First-principles data

crystal  system  theory  remark  distance from the Zr atom to its nearest neighbour, Se (charge -2) [Å]  displacement of the Zr atom from the lattice site (charge -2) [Å]
α-As2Se3  Zr_As defect, on the 4e site with 3 Se neighbours at a mean 2.42 Å  HSE06 hybrid DFT  this charge state isn't settled  2.63  0.71